* GaBeKAs2 (space group C2/m): r2SCAN minimum beryllium–arsenic bond distance d_min 2.34 angstrom, minimum gallium–arsenic bond distance d_min 2.43 angstrom, minimum potassium–arsenic bond distance d_min 3.36 angstrom
* Sn12Ni4Sr (space group Im-3): r2SCAN elastic tensor component C11 138 GPa, elastic tensor component C12 43.5 GPa, elastic tensor component C44 15.0 GPa